Q: What does HSE give for CaAu5GaGe (Imm2, #44)?
A: The calculated band gap is 0.00 eV.

Q: What does r²SCAN give for TiNiCu2 (P4/nmm, #129)?
A: The volume is 12.4 Å³/atom.

Task: estimate the r²SCAN result for an As atom occupying a Si lattice site in Ti3FeAl3Si2 (P31m, #157) (1 in 6).
Answer: substitution energy -0.07 eV

Task: estimate the GGA-PBEsol result for a Si atom occupying a W lattice site in WPt2 (Immm, #71) (1 in 9).
Answer: substitution energy 0.46 eV

Task: estimate the r²SCAN result for AgInGeO4(100) surface (I-4, #82) (10.8 Å film).
Answer: ionization energy 7.34 eV

Task: estimate the HSE result for a (010) surface slab of MgTe (about 14 Å thick).
Answer: ionization energy 6.33 eV

Task: estimate the r2SCAN+rVV10 result for a neutral vacant Pb site in Rb2CdPb (Cmcm, #63) (32-atom cell) (remark: doubtful: the moment doesn't fit the electron count, so bands are partly filled on this k-mesh).
Answer: net spin moment of the cell 0.750 μB and largest spin moment on one atom 0.036 μB

Q: What does GGA-PBEsol give for the (001) surface of Hf4S (P2/c) (8.6 Å film)?
A: The density of states within about 0.2 eV of the Fermi level is 1.242 states/eV per atom.

Q: What does r²SCAN give for Ba2YS3(010) surface (C2/m, #12) (18.9 Å film)?
A: The surface energy is 0.94 J/m2.

Q: What does SevenNet-l3i5 (machine-learned potential) give for a Bi atom occupying a S lattice site (next to 1 Ag, 2 Y and 1 Zr) in YAgZrS4 (Imma, #74) (1 in 16)?
A: The substitution energy is 3.37 eV.

Q: What does r2SCAN+SOC give for La2Pd5Ge2 (P4/mmm)?
A: The density of states within about 0.4 eV of the Fermi level is 0.453 states/eV per atom.

Task: estimate the MACE-MPA-0 (machine-learned potential) result for Ni3RhAl8 (Pm-3m, #221).
Answer: bulk modulus 103 GPa

Task: estimate the GGA-PBEsol result for a neutral Ta vacancy in TiTa2Mo3 (P4/mmm) (24-atom cell, from the pure elements).
Answer: formation energy 4.53 eV

Task: estimate the DFT-LDA result for Y2Ga2Se(11-20) surface (R-3m, #166) (4.1 Å film).
Answer: density of states within about 0.2 eV of the Fermi level 0.766 states/eV per atom

Task: estimate the GGA-PBEsol result for GdNiPd3In (R3m, #160).
Answer: formation energy -0.61 eV/atom

Q: What does r²SCAN give for an In atom occupying a Sn lattice site in NiAs-type SnCu (P63/mmc, #194) (25% In)?
A: The density of states within about 0.4 eV of the Fermi level is 0.292 states/eV per atom.